Computed values

## amorphous Si₂N₂O substrate exposing 1.7 NH₂, 3.4 OH and 3.4 NH sites per square nanometer, reaction O-H* + RuO4 → O-RuO3(OH)*, 1.18 nm² supercell
r2SCAN+rVV10 results
remark: this method missed its lab check on barriers; its edge-sharing tetrahedra may be unusually reactive; one patch of a glass that a learned potential made; the slab has a lower form
transition-state energy (relative to the separated reactants): 0.51 eV

## D019 Ni₃Zr, relaxed using the r2SCAN functional
PBEsol + Boltzmann transport with a constant mean free path results
remark: the same calculation in r2SCAN missed its lab check; so anisotropic that a polycrystal's value can lie far from the mean
apparent carrier density from the size of the mean Hall coefficient at 295 K: 3.39 ×10²² cm⁻³
Hall mobility at 295 K per nm of mean free path: 0.635 cm²/(V s)

## an isolated pair of neutral P and Tl atoms, lowest electronic state found, classical scattering by the repulsive part of the potential, by centre-of-mass energy
scalar-relativistic LDA results
remark: not checked against measurements
momentum-transfer cross section (at 100 eV): 4.16 Å²
momentum-transfer cross section (at 300 eV): 2.61 Å²
momentum-transfer cross section (at 1000 eV): 1.41 Å²
momentum-transfer cross section (at 3000 eV): 0.714 Å²

## aqueous conversion of [Cu(C4H4O5)(H2O)5] (octahedral, doublet, ligand bound by 1 carboxyl O, protonated at alcohol O) to [Cu(C4H4O5)(H2O)3] (octahedral, doublet, ligand bound by 1 alcohol OH and 2 carboxyl O, protonated at coordinated alcohol O), balanced by liquid water; ligand, in any protonation state: L-malate
r2SCAN-D4/SMD//B3LYP-D4 with no outer waters results
remark: not checked against measurements
standard Gibbs energy change at 25 °C: -13.5 kJ/mol

## O atom loss from the rearranged gas-phase RuOBr₄⁺ ion to give RuBr₄⁺
ωB97M-V//ωB97X-D3(BJ) results
remark: not checked against measurements
dissociation energy at 0 K: 3.03 eV

## cyclo[C(CH₃)(SiI₂)CHCHCHCH]* → cyclo[C(CH₃)(SiI)CHCHCHCH]* + I* on Si-terminated PtSi(011) (b < a < c)
harmonic transition-state theory on r2SCAN+rVV10//rev-vdW-DF2 results
remark: the same calculation in rev-vdW-DF2 missed its lab check on barriers; the saddle has no imaginary mode on a rigid slab
log10 of the forward rate constant in s⁻¹ (200 °C): 6.8
log10 of the forward rate constant in s⁻¹ (300 °C): 7.8
log10 of the forward rate constant in s⁻¹ (400 °C): 8.6
log10 of the backward rate constant in s⁻¹ (300 °C, per site at unit coverages): 5.4

## the gas-phase dissociative ionization e⁻ + NiBr(NH2) → Ni(NH2) + Br⁺ + 2 e⁻
PBE0-D3(BJ)//ωB97X-D3(BJ) results
remark: not checked against measurements
thermochemical threshold energy at 0 K: 15.48 eV

## Al₂Cu in #140, Ta on the Cu site (TaCu)
DFT-r2SCAN results
Bader charge of Ta: -1.49 e
magnetic moment of Ta: 0.0 μB
relaxation volume: 15.2 Å³
shortest Ta-Cu distance: 2.48 Å
shortest Ta-Al distance: 2.66 Å